Simulation summary

## ScAuAg (P4/nmm), (100) surface, 7.0 Å film
optB88-vdW results
electronic density of states near the Fermi level (within about 0.2 eV): 0.629 states/eV per atom

## MgGa<sub>5</sub> intermetallic (C2/m), (100) face, slab thickness = 9.1 Å
DFT-r2SCAN results
remark: doubtful
electronic density of states near the Fermi level (within about 0.2 eV): 0.284 states/eV per atom

## MgRh<sub>2</sub> intermetallic, (10-10) slab, approx. thickness 13 Å, Al instead of the outermost Mg
DFT-r2SCAN results
electronic density of states near the Fermi level (within about 0.2 eV): 0.677 states/eV per atom

## MgZrAl intermetallic (P-62m), (10-10) face, slab thickness = 13.6 Å
mTASK results
electronic density of states near the Fermi level (within about 0.2 eV): 0.673 states/eV per atom